iodide of Millon's base (Hg2NI) was studied in r2SCAN, where its density equals 7.87 g/cm³, its energy above competing phases equals 381 meV/atom and its cohesive energy equals 1.53 eV/atom.
Within HSE06, trigonal SrGe4O9 [P321] is found to have a magnetic moment of 0.00 μB/atom.